First-principles data

According to r2SCAN+U+rVV10, TlVF2 (R-3m) has a bare plasma frequency ωpl of 5.54 eV, a root-mean-square Fermi velocity of 10.5 ×10⁵ m/s, a ρ·λ of 18.8 ×10⁻¹⁶ Ω m², a ħω_p,min of 0.66 eV, a ħω_p (max) of 6.76 eV and a ρ × λ (best axis) of 12.7 ×10⁻¹⁶ Ω m².

At the r2SCAN meta-GGA level, MgAl2SiN4 (I-42m) shows a valence-band separation Ev1 − Ev2 of 0.21 eV.